Ca1 Cu1 Mg1 in P21/c, indium incorporated on the magnesium sublattice (InMg), substitution level 1/8 / r²SCAN / lattice constant a: 6.483 Å / lattice constant b: 5.693 Å / lattice constant c: 7.960 Å / mean distance from the doped site to its 3 nearest neighbours: 2.761 Å / change in volume per atom: -0.593 %
ordered Mg0.25Zn0.75Se0.25Te0.75 in Pmm2 / GGA-PBEsol / formation energy: -0.57 eV per atom
In2 Mg3 Ni2 in R-3m, (11-20)-oriented surface, film 11.2 angstroms in thickness / BEEF-vdW (remark: doubtful: it includes the strain energy of another functional's geometry) / surface energy: 0.91 J/m²
alpha-UO3 in P-3m1, chlorine incorporated on the oxygen sublattice (ClO) (2-fold site), substitution level 1/27 / GGA-PBEsol (remark: doubtful: the cells may differ in a second way, such as a distortion that only some of them made, so their differences needn't come from the stated change) / lattice constant a: 3.705 Å / lattice constant c: 4.312 Å / mean distance from the doped site to its 2 nearest neighbours: 2.528 Å / change in volume per atom: 5.279 %
Fe2 Mn1 Ni12 Pt1 in I4/mmm, neutral platinum-on-iron antisite defect (PtFe), relative to the pure elements, supercell of 32 atoms / MACE-MPA-0 (machine-learned potential) / formation energy: 0.29 eV
D03 Cu3Al, Bi substituting for Al, 1 in 8 / r²SCAN (remark: doubtful) / substitution energy: 2.63 eV
Al1 Fe3 Nb2 in P63/mmc / PET-OMat-S (machine-learned potential) / volume: 13.7 Å³ per atom
Rh1 Ti1, (001) film, ~8 Å thick, outermost Rh replaced by Ni / HSE / calculated band gap: 0.00 eV
SrAg4Ge2 in P2/m / r²SCAN / density of states within about 0.4 eV of the Fermi level: 0.314 states/eV per atom
BaNi3 in R-3m, (11-20) surface, 12.2 Å film / r2SCAN+rVV10 / surface energy: 1.44 J/m²
ordered Mg0.25Cd0.75TiN2 in P1 / GGA-PBEsol / volume: 13.4 Å³ per atom
Hf1 In1 Zr6 in P-6m2, neutral native indium interstitial (In_i), relative to the pure elements, supercell of 24 atoms / HSE (remark: doubtful: it includes the strain energy of another functional's geometry) / formation energy: 2.52 eV
Ge2 Mn1 Zr1 in P4/nmm, vanadium incorporated on the manganese sublattice, substitution level 1/8 / PET-OMat-S (machine-learned potential) / substitution energy: 0.10 eV
Fe1 Hf3 Pt12 in P4/mmm, neutral platinum-on-hafnium antisite defect (PtHf) (site 1 of 2), 32-atom supercell / r2SCAN+rVV10 / density of states within about 0.4 eV of the Fermi level: 0.617 states/eV per atom / spin polarisation near the Fermi level: -13.93 % / largest spin moment on one atom: 3.706 μB
Hf1 Te4 in P4/mcc, (1 1 0)-oriented surface, film 13.8 angstroms in thickness / HSE (remark: doubtful: it includes the strain energy of another functional's geometry) / surface energy: 0.07 J/m²
mitrofanovite Pt3Te4, molybdenum incorporated on the platinum sublattice (MoPt) (next to 3 Pt and 3 Te), substitution level 1/12 / r²SCAN / lattice constant a: 4.011 Å / lattice constant c: 37.46 Å / mean distance from the doped site to its 6 nearest neighbours: 2.691 Å / change in volume per atom: 1.495 %